DFT results

| Crystal | Symmetry | Functional | Remark | E_mix (ref. Sn2Ge3SiN8 and Hf2Ge3SiN8, both Pm) [meV per atom] |
|---|---|---|---|---|
| monoclinic HfSnGe3SiN8 | No. 6 | r²SCAN | doubtful: it includes the strain energy of another functional's geometry | 2.564 |